Compound; Symmetry; System; Theory; Mean outward shift of the defect site's first shell of neighbours [Å]; Largest shift of a host atom [Å]
SnGe₃Si₈; P3m1; v(Ge)⁰ defect (site 2 of 3), 36-atom cell; DFT (PBEsol); -0.411; 0.647